Calculated properties

formula  space group  theory  remark  result
A-site-ordered perovskite SrCu3Sn4O12  -  r2SCAN+U+rVV10  -  Γ_4ph/Γ_total of heat-carrying phonons at room temperature (r2SCAN+U, BTE) 4.5 %
Pb2(BO3)Br  P321  r2SCAN meta-GGA  -  bulk modulus 33 GPa
Sr2Al2SiO7  P21  r2SCAN meta-GGA  -  largest principal value of the lattice thermal conductivity tensor at room temperature calculated with the r²SCAN functional 4.45 W/(m K)
CaDyScSe4  P2/m  HSE06 hybrid DFT  4f levels left out  calculated direct gap Eg^dir 1.87 eV
Ba5Ta4O15  P-3m1  G₀W₀@r2SCAN, with spin-orbit coupling where it matters, averaged at 300 K, over all directions  -  average electron effective mass me* from G0W0 1.19 m₀
MgSn2Bi2  Cmc21  r2SCAN meta-GGA  -  cell volume per atom 30 Å³/atom
Zr4NbC4  I4/m  r2SCAN meta-GGA  -  cell volume per atom 14 Å³/atom
Rb2GeS3  C2/m  r2SCAN+rVV10  -  ΔEf -1.1 eV/atom